DFT results

SrLaAgSe2S [No. 63]; r2SCAN+rVV10; EFG Vzz (Ag): 1.95 ×10²¹ V/m²; asymmetry parameter of the electric field gradient at Ag: 0.47; EFG Vzz (Sr): -2.86 ×10²¹ V/m²; asymmetry parameter of the electric field gradient at Sr: 0.36; absolute value of eQV_zz/h at the strontium nucleus: 21.1 MHz; highest nuclear quadrupole resonance frequency of strontium: 3.48 MHz
ordered Cs0.5Na2.5Sb [No. 71]; r2SCAN+rVV10; absolute value of eQV_zz/h at the antimony nucleus: 82.2 MHz; highest nuclear quadrupole resonance frequency of antimony: 22.9 MHz
Y5Si2Sb2 [No. 64]; r2SCAN+rVV10; elastic constant C11: 151 GPa; elastic constant C12: 34.3 GPa; elastic constant C13: 34.7 GPa; elastic constant C22: 128 GPa; elastic constant C23: 20.3 GPa; elastic constant C33: 130 GPa
ordered Zr0.5Ti0.5C [No. 166]; r²SCAN (remark: metallic, and in good metals electrons carry most of the heat); electronic thermal conductivity from the Wiedemann–Franz law at room temperature: 45 W m-1 K-1; K/G: 1.38; vl: 9.03 km/s; transverse elastic wave velocity vt: 5.48 km/s; average elastic wave velocity vm: 6.05 km/s; TD: 796 K; minimum lattice thermal conductivity: 2.2 W m-1 K-1
Bi2O2S [No. 15]; r²SCAN; energy above the convex hull: 124 meV atom⁻¹; crystal binding energy relative to isolated atoms: 3.56 eV/atom; ρ: 7.93 g/cm³; formation energy with SOC: -0.754 eV/atom
NaCaYH6 [P-6]; r²SCAN; EFG Vzz (Na): 0.97 ×10²¹ V/m²; asymmetry parameter of the electric field gradient at Na: 0.00; absolute value of eQV_zz/h at the sodium nucleus: 2.44 MHz; highest nuclear quadrupole resonance frequency of sodium: 1.22 MHz; EFG Vzz (Ca): 0.077 ×10²¹ V/m²; asymmetry parameter of the electric field gradient at Ca: 0.00
La3Au4Al7 [C2/m]; r²SCAN; worst-axis resistivity scaling figure of merit ρ0 × λ: 38.5 ×10⁻¹⁶ Ω m²
CaZn3Al2 [No. 63]; r²SCAN; width of the hyperbolic region: 0.00 eV; interband ε2 averaged over 800–2500 nm: 39